crystal & space group & case & method & result \\
\hline
TaNbN2 & Pmm2 & - & DFT-r2SCAN & E_f -1.37 eV/atom \\
Y2InN3 & Immm & - & DFT-PBEsol & Debye temperature (elastic) 528.5 K \\
SnCdCa₂F₈ & P4mm & in the Ca₂PbSnF₈ lattice & HSE06@PBE & calculated min. direct gap 4.688 eV \\
SnPbCd₂Li₄ & R3̄m & - & SevenNet-l3i5 (machine-learned potential) & C44 6.62 GPa \\